Si dangling bond (backed by two Si and one O) with added SH near the interface of HfO2/SiO2 on Si(001), distance from interface 4 0.5 Å, within Si, underside (001) face adjoining SiO2
functional: r2SCAN meta-GGA
remark: one site in one model; the site was built around H, so may be tight; a lower structure may be missing; its depth differs with its charge; not checked against measurements
passivation reaction energy (negative if exothermic) exchanging atoms with orthorhombic S8 and H2 molecules (Fermi level at mid-gap of Si): -2.12 eV
energy of passivation by H2S with elimination of 1/2 H2 (E_F midway between the Si VBM and CBM, negative if exothermic): -1.84 eV